Computed values

D022 TaPd3 (No. 139) by HSE06 (remark: not checked against measurements) → total Fermi surface area, summed over both spins 20.3 Å⁻², average Fermi velocity 7.44 ×10⁵ m/s, Fermi-level DOS per atom 0.279 states/(eV atom)
V_O + 2 H near the a-Al2O3/a-InGa3Zn2O8 interface, in the amorphous Al2O3, 1.2 Å away from interface 1 by TASK (remark: one site in one model; the passivant doesn't stay bonded at the defect; includes a wider rearrangement of the stack; its depth differs with its charge; the same calculation in HSE06 missed its lab check) → E(+4/+2) − E_V, with E_V of amorphous InGa3Zn2O8 1.48 eV
gaseous MoO2(NMe2), name: (dimethylamido)dioxomolybdenum by binary-encounter-Bethe (BEB) theory on Hartree-Fock orbitals with an ωB97M-V threshold (remark: not checked against measurements; Hartree-Fock's electronic state may differ from DFT's) → total electron-impact ionization cross section Q_ion(10 eV) 0.142 Å², total electron-impact ionization cross section Q_ion(12 eV) 0.393 Å², total electron-impact ionization cross section Q_ion(15 eV) 1.22 Å², total electron-impact ionization cross section Q_ion(20 eV) 3.81 Å², total electron-impact ionization cross section Q_ion(30 eV) 8.12 Å², total electron-impact ionization cross section Q_ion(50 eV) 12.1 Å²
yttrium and tungsten co-doped tetragonal-phase Hf0.5Zr0.5O2 (P42/nmc), at 12.5% and 6.25% of cation sites, respectively, 0 GPa, Hf13Zr13Y4W2O64 quasirandom supercell, single configuration by LDA (remark: not checked against measurements; the tetragonal cell is distorted, and is tetragonal only on average; the atoms moved further after the cell was relaxed, which leaves some stress) → ⟨ε_∞⟩ 5.36
amorphous SiO2 with 4.1 OH per nm², band of the bend of OH bonded to Si (mixed with the Si-O stretch of OH bonded to Si; motion of the slab's own bonds; the higher in wavenumber of 2 such; 2 modes per cell) at the reacting site before the step O-H* + O-SiCl3* → (O)2SiCl2* + HCl (earlier: SiCl4 binds at O-H and loses Cl as HCl), 1.5 nm² cell by r²SCAN+rVV10 (remark: one small patch, and a learned potential made the glass) → contribution of the assigned motion to the band 46 %
amorphous 2:1:1 indium-gallium-zinc oxide, Zn atom (bonded to 4 O at 1.95 to 2.06 Å), no defects, quench #3 by HSE06 on r²SCAN geometries (remark: such values missed their lab check; a learned potential made the glass) → ⁶⁷Zn quadrupolar coupling constant C_Q -20.3 MHz
HfMoSi (No. 62), crystal structure from r2SCAN, cell edges b, a, c in order of increasing length by PBEsol → Sharvin conductance per unit area through the (111) plane 0.357 ×10¹⁵ S/m²
gas-phase ion-pair formation e⁻ + ZrCpBr → ZrCp⁺ + Br⁻ + e⁻ by r²SCAN-D4//ωB97X-D3(BJ) (remark: not checked against measurements) → E_th (thermochemical, 0 K) 7.10 eV
F on O's site in a stack of orthorhombic Hf0.5Zr0.5O2 between W(001) electrodes, 2.1 Å from the electrode's outer plane at interface 1, at a site bonded to 2 Hf + 1 W, 7.5×10¹³ per cm² by r²SCAN (remark: one site in one model; only its sign was checked against measurements) → electron barrier shift (positive for an increase in effective work function) -0.07 eV
Ru self-adatom on Ru(0001) with 25 at.% Cu in the outermost layer by transition-state theory on RPBE with r²SCAN+rVV10's prefactor (remark: not checked against measurements; the added element's arrangement is assumed) → hop frequency per pathway in the easiest direction at 25 °C 1.8e-09 s⁻¹, hop frequency per pathway in the easiest direction at 100 °C 3.7e-05 s⁻¹, hop frequency per pathway in the easiest direction at 250 °C 3.1 s⁻¹, hop frequency per pathway in the easiest direction at 400 °C 1600 s⁻¹
organosilicate glass (SiCOH) with two methyl groups to three Si (modelled as Si27C18O45H54), one Kr atom, at one cell's bottleneck, centred 1.93 Å from the nearest atom of the undisturbed glass, closest contact Kr to H 2.76 Å by r²SCAN+rVV10 (remark: not checked against measurements; the glass is a bond-switching model) → bottleneck energy of the easiest permeation path through the glass, relative to the permeant in vacuum 0.04 eV, E_TS − E_min for diffusion (TS: highest point of the easiest path through the glass, min: lowest-energy site) 0.27 eV, ZPVE contribution to the permeation energy barrier 0.01 eV
amorphous In-Ga-Zn oxide (In:Ga:Zn = 5:1:3), O atom (bonded to 2 In, 1 Ga and 1 Zn; 3.72 Å from the defect) at interstitial H (charge -1; as a hydroxyl; nearest metals Zn at 2.4 Å, In at 2.6 Å, Zn at 2.6 Å, In at 2.7 Å and Zn at 2.9 Å) by HSE06 on r²SCAN geometries (remark: such values missed their lab check; a learned potential made the glass; it may ionize in a larger cell; metals trap two of the electrons, and in HSE06 such forms are almost never as stable as charge +1; includes a lasting rearrangement of the glass) → C_Q(¹⁷O) -2.65 MHz
gaseous RuBr2, name: ruthenium dibromide by ωB97X-D3(BJ) → mode 1 harmonic frequency (4 modes sorted low to high) 44 cm⁻¹, mode 2 harmonic frequency (4 modes sorted low to high) 45 cm⁻¹, mode 3 harmonic frequency (4 modes sorted low to high) 226 cm⁻¹, mode 4 harmonic frequency (4 modes sorted low to high) 335 cm⁻¹
amorphous 2:1:3 indium-gallium-zinc oxide, 10 O atoms (those within 4 Å of the defect) at an O vacancy (charge 0; the missing O was bonded to 2 In, 1 Ga and 1 Zn; nearest metals In at 1.9 Å, In at 2.2 Å, Ga at 2.4 Å, Zn at 3.0 Å and Zn at 3.4 Å) by r²SCAN (remark: not checked against measurements; a learned potential made the glass; includes a lasting rearrangement of the glass) → mean O 1s binding energy shift in the initial-state approximation, relative to the same atoms without the defect 0.06 eV
IrF6* dissociation to IrF5* + F* on F/Ir(111) with an initial coverage of 9.7 F atoms/nm², slab cell with a surface area of 1.03 nm² by rev-vdW-DF2 → r(Ir···F) of the scissile bond in the transition structure 2.66 Å, transition-state imaginary-mode wavenumber with immobile slab atoms, sign dropped 81 cm⁻¹, q_Bader(ads) at the TS -1.04 e, ΔE_ZPE‡ for the forward reaction -0.02 eV
overall reaction TiI4(g) + 2 Si2H6(g) = TiSi2(s) + 2 SiI2(g) + 6 H2(g) by CCSD(T) with measured sublimation enthalpies and rev-vdW-DF2's formation energy of the solid → heat of reaction at 298 K (ΔH) 1.75 eV
Al atom occupying an Zr site in amorphous Cu50Zr50, avg. over sites by PBEsol on r²SCAN geometries (remark: not checked against measurements; a learned potential made the glass; only 1 site gave a value) → substitutional formation energy referenced to bulk Al and bulk Zr -0.48 eV
alpha-Al2O3 (No. 167), F-on-O substitution next to interstitial H (F_O–H_i), charge -1, spin 1/2, about C1 symmetry, nucleus: Al with 6 O at 1.79 to 2.00 Å, 3.22 Å from the atom with the most spin by PBEsol on HSE06 geometries (remark: this charge is never the stable one) → aluminum-27 nuclear quadrupole coupling eQV_zz/h -6.00 MHz, atomic spin population (Voronoi partitioning) 0.011 electrons
scandium–strontium neutral-atom pair in isolation, lowest-lying state found, unrestricted orbitals by scalar-relativistic r²SCAN → net number of unpaired spins at a separation of 0.7 Å 3, net number of unpaired spins at a separation of 0.8 Å 3, net number of unpaired spins at a separation of 0.9 Å 3, net number of unpaired spins at a separation of 1 Å 3, net number of unpaired spins at a separation of 1.1 Å 5, net number of unpaired spins at a separation of 1.2 Å 3
diamond-cubic Ge (No. 227), substitutional N atom (N_Ge), tetrahedral T_d configuration in the +1 charge state, lattice fixed at experimental values by r²SCAN → average N–Ge bond length (4 bonds of the defect N, 64-site supercell, single k-point) 2.140 Å, total spin magnetic moment 0 μ_B
gas-phase ion-pair dissociation e⁻ + CH3Br → CH3⁺ + Br⁻ + e⁻ by r²SCAN-D4//ωB97X-D3(BJ) (remark: not checked against measurements) → E_th (thermochemical, 0 K) 9.64 eV
low-density amorphous InGaZnO4 (5.24 g/cm³), O atom (bonded to 2 In and 2 Zn; 3.54 Å from the defect) at interstitial H (charge -1; as a hydroxyl; nearest metals Zn at 2.4 Å, In at 2.7 Å, Zn at 2.8 Å, In at 2.9 Å and In at 2.9 Å) by LAK on r²SCAN geometries (remark: such values missed their lab check; a learned potential made the glass; it may ionize in a larger cell; metals trap two of the electrons, and in HSE06 such forms are almost never as stable as charge +1; the sign means little, as η is near 1) → C_Q(¹⁷O) 1.70 MHz
amorphous In-Ga oxide (In:Ga = 3:1), In atom (bonded to 5 O; to 6 O without the defect; 2.40 Å from the defect) at an O vacancy (charge +2; the missing O was bonded to 3 In; nearest metals In at 2.3 Å, In at 2.4 Å, In at 2.5 Å, In at 2.8 Å and Ga at 3.7 Å) by HSE06 on r²SCAN geometries (remark: such values missed their lab check, which had only other elements; a learned potential made the glass) → QCC C_Q for In-115 257 MHz
(111)-oriented bixbyite Y2O3 hydroxylated to 3.1 bridging OH per nm² and then covered with 1.0 adsorbed HF per nm², 1.94 nm² slab cell by HSE06//r²SCAN+rVV10 → change in vacuum level on surface modification, aligned to the potential in the slab interior -0.07 eV
sodium–krypton neutral-atom pair in isolation, vs. E_cm, classical scattering on the repulsive part of V(r), lowest state found by scalar-relativistic MP2 (remark: not checked against measurements) → elastic momentum-transfer cross section Q_m at 100 eV 3.34 Å², elastic momentum-transfer cross section Q_m at 300 eV 1.85 Å², elastic momentum-transfer cross section Q_m at 1000 eV 0.906 Å², elastic momentum-transfer cross section Q_m at 3000 eV 0.408 Å²
a-Ta2O5 with an OH site density of 4.7 sites/nm², reaction HfCp(OMe)3 → Hf(C5H5)(OMe)2* + OMe* (HfCp(OMe)3 = (cyclopentadienyl)trimethoxohafnium), in-plane cell area 1.27 nm² by HSE06-D3(BJ)//r²SCAN+rVV10 (remark: not checked against measurements; one patch of a glass that a learned potential made; the slab has a lower form) → energy of the adsorbed products relative to the separated reactants, with surface annealing -2.30 eV
Rh3Ga5 (No. 2), r2SCAN-relaxed structure, a < b < c by HSE06 + Boltzmann transport with a constant mean free path (remark: the same calculation in r2SCAN missed its lab check; a component's sign depends on the scattering that is assumed) → ordinary Hall effect (OHE) coefficient averaged over orientations at 295 K (weak field, negative for electrons) 3.05 ×10⁻¹⁰ m³/C
a free-standing (110) film of 8 cation layers cut from polar orthorhombic (Pca21) HfO2, polar axis c, at -1.5% biaxial strain, bare by r²SCAN+rVV10 (remark: not checked against measurements) → effective coordination number in cation layer 1 from the surface, averaged over both faces 5.3, effective coordination number in cation layer 2 from the surface, averaged over both faces 6.7, effective coordination number in cation layer 3 from the surface, averaged over both faces 6.9, effective coordination number in cation layer 4 from the surface, averaged over both faces 6.8
the gas-phase ion-pair formation e⁻ + PhNHMe → C7H8N⁺ (SMILES C[N]c1ccccc1) + H⁻ + e⁻, parent molecule: N-methylaniline by PBE0-D3(BJ)//ωB97X-D3(BJ) (remark: not checked against measurements) → E_th (thermochemical, 0 K) 10.73 eV
interstitial H near the interface of orthorhombic Hf0.5Zr0.5O2(100) on amorphous SiO2, 4.0 Å into the orthorhombic Hf0.5Zr0.5O2 from interface 2, bonded to 1 O at charge +1, bonded to 2 Hf + 1 Zr at charge -1, Fermi level at the VBM of orthorhombic Hf0.5Zr0.5O2, against H2 molecules by HSE06 (remark: one site in one model; the H stays a proton, with its electrons on the stack's own atoms; not checked against measurements) → formation energy for a defect charge of 0 2.24 eV
oxygen vacancy (V_O) in amorphous indium gallium zinc oxide with In:Ga:Zn = 1:4:1, number of atoms: 174, sample index: 4 by DD-PBE0 + transition-state theory with r²SCAN prefactors (remark: a learned potential made the glass; not checked against measurements) → log10 of the defect diffusion coefficient in cm²/s for charge state +2 at 100 °C -16.0, log10 of the defect diffusion coefficient in cm²/s for charge state +2 at 200 °C -12.9, log10 of the defect diffusion coefficient in cm²/s for charge state +2 at 300 °C -10.8, log10 of the defect diffusion coefficient in cm²/s for charge state +2 at 400 °C -9.4
Pca2_1 Hf0.5Zr0.5O2 (111) slab in vacuum (4 cation layers), c-axis polarization, alternating hafnium and zirconium planes, uptake of 1 OH⁻ per 45 Å² on the positive face and as many H⁺ on the negative face by r²SCAN+rVV10 (remark: not checked against measurements) → average bond length of OH coordinated to 2 cations on the positively polarized surface 2.26 Å, ⟨q_Bader⟩ for OH coordinated by 2 cations on the positive polar face -0.69 e